First-principles data

r²SCAN predicts that the niobium gallium silicide NbGaSi in Fdd2, orthorhombic has a B0 of 159 GPa. r²SCAN predicts that LiLaTi2Te6 in Cmc21 has a magnetization M of 0.00 Bohr magnetons per atom. HSE06 gives spinel MnRh2O4 (temperature: 300) a relative contribution of four-phonon processes to the scattering of heat-carrying modes at 300 K, from the Boltzmann transport equation with HSE06 of 5.7 % and a phonon MFP at 50% of cumulative κL at 300 K from the HSE06 Boltzmann transport equation of 174.2 nm. r²SCAN gives Tb2NiZnGe2H4 in P-6m2, hexagonal a V/N of 12.2 A^3/atom. AMSET without the carriers' screening of phonons (r2SCAN's bands fitted to HSE06's, with spin-orbit coupling) gives intermetallic Sr3LaBi3 in Cc, monoclinic an AMSET electron drift mobility at T = 600 K of 4 cm²/Vs, a maximum n-type power factor at 600 K (AMSET) of 8.5 μW/(cm K²), an AMSET-predicted Seebeck coefficient α at 600 K for 10¹⁹ cm⁻³ electron doping of -376 uV/K, a peak dimensionless figure of merit for electron carriers at 600 K with an assumed phonon thermal conductivity κph of 0.43, an AMSET electron mobility along the second-best axis at 600 K of 4 cm²/Vs and an electron POP scattering rate at 600 K (undoped crystal) of 255.0 per ps. r²SCAN gives the magnesium cobalt oxide MgCoO2 in P3m1, trigonal a B0 of 144 GPa. HSE06 with spin-orbit coupling where it matters predicts that olivine-type NaSmGeO4 (remark: without spin-orbit coupling) has a conduction-band effective mass of 0.45 m0. AMSET without the carriers' screening of phonons (r2SCAN's bands fitted to HSE06's, with spin-orbit coupling) predicts that Y3AlPo6 in Cmc21, orthorhombic (temperature: 900, bands: hse06, carriers: holes, doping: 19) has an AMSET-predicted Seebeck coefficient α at nh = 10¹⁹ cm⁻³ and T = 900 K of 401 uV/K. r2SCAN+U with the gap of HSE06, with independent particles predicts that Cu5ZnTi4Ta4O24 in P222 has an optical constant k of the film at 193 nm of 1.15 and a Re(ñ) of the film at 193 nm of 2.20. r²SCAN predicts that the yttrium tungsten boride YWB4 in Pbam, orthorhombic has a magnetization M of 0.00 Bohr magnetons per atom. LDA predicts that rhodium ditelluride (RhTe2) in P-3m1, trigonal has a B0 of 72 GPa. r²SCAN predicts that the beryllium silicide BeSi2 in Cmcm, orthorhombic has a computed energy gap of 0.00 eV. r²SCAN gives Cs2K5GaAs2 in C2/m a crystal density of 1.96 g/cc, a decomposition energy (negative if stable) of 59 meV atom⁻¹ and an E_coh per atom of 1.77 eV atom⁻¹. r²SCAN gives the strontium calcium nickel hydride SrCaNi2H6 in P4/nmm, tetragonal a crystal density of 4.48 g/cc, a decomposition energy (negative if stable) of 17 meV atom⁻¹, an E_coh per atom of 3.20 eV atom⁻¹ and a N(EF) of 0.18 per eV per atom. r2SCAN, at 300 K with vibrations predicts that the lithium hafnium nitride LiHf2N3 in Immm, orthorhombic has a phonon-corrected volume V at 300 K from the r2SCAN meta-GGA of 11.45 A^3/atom. r²SCAN predicts that intermetallic Ir2Ga3 in Pbcn, orthorhombic has a V/N of 15.6 A^3/atom.